| Formula | Symmetry | System | Method | ΔE$_{f}$ [eV] |
|---|---|---|---|---|
| SnSeS | P63mc | neutral S vacancy, S-rich | r2SCAN+rVV10 | 1.98 |